## tetragonal Hf-Zr-Nb-Pd compound HfZrNbPd [P4mm]
r²SCAN results
interband ε2 (3 eV): 11
interband ε2 (5 eV): 11

## TiTc4Al [Cmmm]
r²SCAN results
interband ε2 (3 eV): 38
interband ε2 (5 eV): 13

## trigonal yttrium palladium arsenide (YPd$_3$As$_2$) [P-3m1]
r²SCAN results
interband ε2 (0.5 eV): 57
interband ε2 (0.75 eV): 47
interband ε2 (1 eV): 27
interband ε2 (1.25 eV): 12
interband ε2 (1.5 eV): 9.0
interband ε2 (2 eV): 7.5

## monoclinic gold gallium silicide (AuGaSi) [C2/m]
r²SCAN results
interband ε2 (0.5 eV): 40
interband ε2 (0.75 eV): 33
interband ε2 (1 eV): 31
interband ε2 (1.25 eV): 32
interband ε2 (1.5 eV): 32
interband ε2 (2 eV): 29

## Mg2PtSi2 [P4/mbm]
r²SCAN results
interband ε2 (3 eV): 17
interband ε2 (5 eV): 9.0

## BaPdIn4 [Pmma]
r²SCAN results
interband ε2 (0.5 eV): 40
interband ε2 (0.75 eV): 40
interband ε2 (1 eV): 45
interband ε2 (1.25 eV): 41
interband ε2 (1.5 eV): 36
interband ε2 (2 eV): 25

## hexagonal hafnium zirconium zinc antimonide (Hf$_3$Zr$_3$ZnSb$_2$) [P-62m]
r²SCAN results
interband ε2 (3 eV): 13
interband ε2 (5 eV): 8.6

## tetragonal V-Fe-Rh compound VFeRh$_2$ [I4/mmm]
r²SCAN results
interband ε2 (0.5 eV): 47
interband ε2 (0.75 eV): 50
interband ε2 (1 eV): 39
interband ε2 (1.25 eV): 50
interband ε2 (1.5 eV): 51
interband ε2 (2 eV): 39

## Ag4Au4Te [I4/mmm]
r²SCAN results
interband ε2 (0.5 eV): 35
interband ε2 (0.75 eV): 45
interband ε2 (1 eV): 43
interband ε2 (1.25 eV): 40
interband ε2 (1.5 eV): 28
interband ε2 (2 eV): 16

## cubic terbium dihydride
r²SCAN results
interband ε2 (0.5 eV): 0.00
interband ε2 (0.75 eV): 0.00
interband ε2 (1 eV): 0.00
interband ε2 (1.25 eV): 0.00
interband ε2 (1.5 eV): 0.00
interband ε2 (2 eV): 0.23

## cubic strontium iron aluminum oxide (Sr$_2$FeAlO$_6$) [Fm-3m]
r2SCAN+U results
interband ε2 (3 eV): 3.6
interband ε2 (5 eV): 1.9

## La2MgNi2 [Immm]
r²SCAN results
interband ε2 (0.5 eV): 70
interband ε2 (0.75 eV): 49
interband ε2 (1 eV): 37
interband ε2 (1.25 eV): 29
interband ε2 (1.5 eV): 26
interband ε2 (2 eV): 19

## tetragonal Pd-Pt-Zn compound Pd$_2$PtZn [P4/mmm]
r²SCAN results
interband ε2 (3 eV): 11
interband ε2 (5 eV): 6.2

## monoclinic magnesium silicide (MgSi) [P2$_1$/m]
r²SCAN results
interband ε2 (3 eV): 25
interband ε2 (5 eV): 7.4

## orthorhombic lutetium iron carbide (LuFeC$_2$) [Amm2]
r²SCAN results
interband ε2 (3 eV): 11
interband ε2 (5 eV): 6.4

## monoclinic lanthanum scandium antimonide (LaSc$_5$Sb$_6$) [C2/m]
r2SCAN+rVV10 results
interband ε2 (3 eV): 13
interband ε2 (5 eV): 8.5

## tetragonal Mg-Ru-Ga compound MgRuGa [I4mm]
r²SCAN results
interband ε2 (0.5 eV): 12
interband ε2 (0.75 eV): 11
interband ε2 (1 eV): 15
interband ε2 (1.25 eV): 22
interband ε2 (1.5 eV): 24
interband ε2 (2 eV): 13

## trigonal silver manganese chloride (AgMn$_2$Cl$_6$) [P-31m]
r2SCAN+U results
interband ε2 (3 eV): 0.22
interband ε2 (5 eV): 1.2

## hexagonal Ba-La-Cu compound BaLa$_2$Cu$_6$ [P6/mmm]
r²SCAN results
interband ε2 (3 eV): 9.0
interband ε2 (5 eV): 4.4

## monoclinic lanthanum zinc silicide (La$_3$Zn$_2$Si$_2$) [C2/m]
r²SCAN results
interband ε2 (3 eV): 12
interband ε2 (5 eV): 8.0

## monoclinic Mg-Zn-Al compound MgZnAl$_3$ [P2$_1$/m]
r²SCAN results
interband ε2 (0.5 eV): 185
interband ε2 (0.75 eV): 137
interband ε2 (1 eV): 85
interband ε2 (1.25 eV): 66
interband ε2 (1.5 eV): 49
interband ε2 (2 eV): 24

## SrNiRhAs2 [P4/nmm]
r²SCAN results
interband ε2 (3 eV): 11
interband ε2 (5 eV): 7.1

## tetragonal Sr-Zn-Sn compound SrZn$_2$Sn$_2$ [I4/mmm]
r²SCAN results
interband ε2 (0.5 eV): 48
interband ε2 (0.75 eV): 28
interband ε2 (1 eV): 18
interband ε2 (1.25 eV): 21
interband ε2 (1.5 eV): 21
interband ε2 (2 eV): 19

## BaIr2Zn5 [Immm]
r²SCAN results
interband ε2 (0.5 eV): 59
interband ε2 (0.75 eV): 33
interband ε2 (1 eV): 23
interband ε2 (1.25 eV): 21
interband ε2 (1.5 eV): 23
interband ε2 (2 eV): 17